DFT results

GGA-PBE run on Tb3Nb2B10 (space group P6/mmm) finished: mass density = 7.88 g/cc, energy above the lowest-energy combination of other phases = -37 meV atom⁻¹, DOS at E_F = 0.17 per eV per atom
r²SCAN run on LaAcMo2N6 (space group R3) finished: mass density = 7.91 g/cc, energy above the lowest-energy combination of other phases = -1 meV atom⁻¹, cohesive energy (E_coh) = 5.83 eV per atom
r²SCAN run on Co3GaGe2 (space group P6/mmm) finished: mass density = 7.90 g/cc, energy above the lowest-energy combination of other phases = 10 meV atom⁻¹, cohesive energy (E_coh) = 4.25 eV per atom, DOS at E_F = 0.34 per eV per atom
GGA-PBE run on SiNH (space group Pca2_1) finished: mass density = 1.67 g/cc, energy above the lowest-energy combination of other phases = 0 meV atom⁻¹, cohesive energy (E_coh) = 4.65 eV per atom